First-principles data

formula & symmetry & functional & result \\
\hline
CuAlSnSe$_{4}$ & I$\bar{4}$ & Boltzmann equation in r²SCAN+rVV10 & ratio of maximum to minimum directional lattice thermal conductivity at 300 K from the Boltzmann transport equation with the r2SCAN functional 1.29; lattice contribution to the thermal conductivity along the least conducting axis at 300 K, calculated by solving the BTE with the r²SCAN functional 4.62 W/(m K); average frequency-normalised phonon broadening at 300 K from r2SCAN including dispersion interactions 1.3 %; κ$_{l}$,avg (300 K, phonon BTE, r2SCAN) 5.07 W/(m K) \\
Zr$_{3}$Cu$_{2}$O & P4$_{1}$32 & r²SCAN+rVV10, with independent particles & k$_{film}$(193 nm) 1.97; optical constant n of the film at a wavelength of 193 nm 1.55 \\